First-principles data

We ran r²SCAN+rVV10 on Y5CTe5 in C2/m and found that its ΔEf is -1.4 eV per atom.

We ran r²SCAN on LiScPdAl in F-43m and found that its ΔEf is -0.7 eV per atom.

We ran r²SCAN on LaY2Ru2 in P4/mbm and found that its ΔEf is -0.2 eV per atom.

When CaMgNi2In4 in Amm2 is calculated with r²SCAN, the ΔEf is -0.3 eV per atom.

When Na3Ta2NbN6 in C2/m is calculated with r²SCAN, the ΔEf is -1.1 eV per atom.

When Mg3AgIn2 in P4/mmm is calculated with r²SCAN, the ΔEf is -0.1 eV per atom.

When Cs3SI in Pnma is calculated with r²SCAN+rVV10, the ΔEf is -1.5 eV per atom.

We ran r²SCAN on Y4ZrPd15 in P4/mmm and found that its ΔEf is -0.9 eV per atom.

When Sc5MgAl4 in P4/mmm is calculated with r²SCAN, the ΔEf is -0.4 eV per atom.

We ran r²SCAN+rVV10 on NiCoTe2 in P-4m2 and found that its ΔEf is -0.1 eV per atom.

When La5CuAg4 in P4/mmm is calculated with r²SCAN, the ΔEf is -0.2 eV per atom.

We ran r²SCAN on V2NiB2 in P4/mbm and found that its ΔEf is -0.7 eV per atom.